Simulation summary

| Crystal | Space group | Case | Functional | Remark | Result |
|---|---|---|---|---|---|
| wurtzite AlN | P63mc | Be at the Al position paired with Sc at the Al position (Be_Al–Sc_Al), charge 0, spin 1/2, about C1 symmetry, nucleus: Be with 3 N at 1.68 to 1.74 Å, part of the defect, 2.6 Å from the atom with the most spin | r²SCAN on HSE06 geometries | - | ⁹Be Fermi contact parameter 1.29 MHz; ⁹Be anisotropic hyperfine parameter b (A∥ = a + 2b) -0.48 MHz; ⁹Be quadrupole coupling constant 1.96 MHz; N↑ − N↓ in the atom's Voronoi cell 0.003 electrons |
| β-Ga2O3 | C2/m | Be at the Ga position paired with Zr at the Ga position (Be_Ga–Zr_Ga), charge +1, spin 1/2, on the Ga site with 4 O at a mean 1.84 Å and the Ga site with 6 O at a mean 2.00 Å, about C1 symmetry, nucleus: Be with 4 O at 1.60 to 1.87 Å, part of the defect, 1.87 Å from the atom with the most spin | r²SCAN on HSE06 geometries | - | ⁹Be Fermi contact parameter 3.28 MHz; ⁹Be anisotropic hyperfine parameter b (A∥ = a + 2b) -1.04 MHz; ⁹Be quadrupole coupling constant 0.90 MHz; N↑ − N↓ in the atom's Voronoi cell -0.009 electrons |
| diamond (C) | - | substitutional Be atom paired with the C self-interstitial (Be_C–C_i), charge -1, spin 1/2, about C1 symmetry, nucleus: Be with 5 C at 1.59 to 1.82 Å, part of the defect, 1.59 Å from the atom with the most spin | hybrid DFT (HSE06) | this charge is never the stable one | ⁹Be Fermi contact parameter 3.03 MHz; ⁹Be anisotropic hyperfine parameter b (A∥ = a + 2b) -0.99 MHz; ⁹Be quadrupole coupling constant 1.25 MHz; η_EFG 0.16; N↑ − N↓ in the atom's Voronoi cell 0.010 electrons; integrated s spin density inside the atomic PAW sphere -0.002 electrons |
| 4H-SiC | - | Be at the Si position paired with Sc at the Si position (Be_Si–Sc_Si), 4H polytype, charge -2, spin 1/2, on the hexagonal site of Si and the quasi-cubic site of Si, about Cs symmetry, nucleus: Be with 4 C at 1.87 to 1.92 Å, part of the defect, 1.88 Å from the atom with the most spin | hybrid DFT (HSE06) | - | ⁹Be Fermi contact parameter 3.35 MHz; ⁹Be anisotropic hyperfine parameter b (A∥ = a + 2b) -0.91 MHz; ⁹Be quadrupole coupling constant 0.32 MHz; η_EFG 0.85; N↑ − N↓ in the atom's Voronoi cell 0.007 electrons; integrated s spin density inside the atomic PAW sphere -0.002 electrons |